Q: What does r2SCAN give for La2Ni3Pd4 in Fmmm (on the lattice of La2Pt3Pd4)?
A: The density of states within about 0.2 eV of the Fermi energy is 0.896 states/eV per atom.

Task: estimate the r²SCAN-L result for Hg₂Pd₄Mg₃ in P-3m1, #164.
Answer: density of states within about 0.2 eV of the Fermi energy 0.359 states/eV per atom

Task: estimate the HSE06 result for Bi₂ZnSn₂ in I4/mmm, #139.
Answer: density of states within about 0.2 eV of the Fermi energy 0.508 states/eV per atom

Task: estimate the HISS result for Ta2TiMoSi4 in Pmm2 (+0.5% uniaxial strain along [010]).
Answer: density of states within about 0.2 eV of the Fermi energy 0.301 states/eV per atom, strain energy 0.553 meV atom⁻¹ and longitudinal stress in uniaxial tension (+) or compression (−) 1.383 GPa